{"compound": "ordered Hf0.25Zr0.75O2", "space_group": "P2/m, monoclinic", "method": "r2SCAN", "remark": "doubtful", "effective mass of electrons [m_e]": 0.87}
{"compound": "ScRbSe2", "space_group": "R-3m, rhombohedral", "method": "LDA (VWN)", "effective mass of electrons [m_e]": 0.65}
{"compound": "OsSrNa2O6", "space_group": "Fm-3m, cubic", "method": "MN15-L", "effective mass of electrons [m_e]": 0.72}
{"compound": "MgZn2S2Te", "space_group": "P3m1", "method": "GLLB-SC", "effective mass of electrons [m_e]": 0.20}
{"compound": "TaSbV2O10", "space_group": "Amm2, orthorhombic", "method": "TASK", "effective mass of electrons [m_e]": 2.29}
{"compound": "CdLiPTe4", "space_group": "I-4, tetragonal", "method": "BEEF-vdW", "effective mass of electrons [m_e]": 0.94}
{"compound": "RbNa2Sc3Te6", "space_group": "Cm", "method": "r2SCAN", "remark": "doubtful", "effective mass of electrons [m_e]": 0.77}
{"compound": "GaAl3B2P6", "space_group": "P3m1", "method": "r2SCAN+D3(BJ)", "remark": "doubtful", "effective mass of electrons [m_e]": 0.28}
{"compound": "Li2KSbSe2S2", "space_group": "Fmm2, orthorhombic", "method": "r2SCAN+D3(BJ)", "effective mass of electrons [m_e]": 0.61}
{"compound": "Pb2CdS2Se", "space_group": "P-3m1", "method": "LDA (VWN)", "effective mass of electrons [m_e]": 0.24}
{"compound": "pseudocubic Si3P4", "space_group": "P-43m", "method": "LDA", "effective mass of electrons [m_e]": 0.37}
{"compound": "LaBrI2", "space_group": "P2_1/m, monoclinic", "method": "vdW-DF-cx", "effective mass of electrons [m_e]": 1.67}
{"compound": "CaAgCsH4", "space_group": "I4mm, tetragonal", "method": "PBEsol", "remark": "doubtful", "effective mass of electrons [m_e]": 1.85}
{"compound": "PtCaAs2O8", "space_group": "C2/m, monoclinic", "method": "LDA", "remark": "doubtful", "effective mass of electrons [m_e]": 1.57}
{"compound": "SnIn3AlO8", "space_group": "Cm, monoclinic", "method": "r2SCAN", "effective mass of electrons [m_e]": 0.27}
{"compound": "Cs2SnH6", "space_group": "P-3m1", "method": "r2SCAN+SOC", "effective mass of electrons [m_e]": 0.40}
{"compound": "Au2Ba5O8", "space_group": "I4/mmm, tetragonal", "method": "AM05", "effective mass of electrons [m_e]": 0.61}
{"compound": "ZnP2", "space_group": "Pna21", "method": "r2SCAN", "effective mass of electrons [m_e]": 0.49}
{"compound": "InAgMg2Te4", "space_group": "I-42m, tetragonal", "method": "r2SCAN+D4", "effective mass of electrons [m_e]": 0.16}
{"compound": "In2MgCl4", "space_group": "C2/m, monoclinic", "method": "PBEsol", "effective mass of electrons [m_e]": 0.74}
{"compound": "Ba3SiO", "space_group": "Imma, orthorhombic", "method": "r2SCAN", "remark": "doubtful: the gap is so narrow that the bands may be inverted", "effective mass of electrons [m_e]": 0.19}
{"compound": "Al4N3P", "space_group": "Pm, monoclinic", "method": "PBEsol", "effective mass of electrons [m_e]": 0.25}
{"compound": "AgScF4", "space_group": "P4/mmm, tetragonal", "method": "MS-PBEl", "effective mass of electrons [m_e]": 0.64}
{"compound": "Na6AsPS8", "space_group": "Pm, monoclinic", "method": "r2SCAN", "remark": "doubtful", "effective mass of electrons [m_e]": 2.08}